At the HSE06+D3(BJ) level, HgInBr4 (P-1) (on the lattice of HgGaBr4) shows a calculated band gap of 3.20 eV.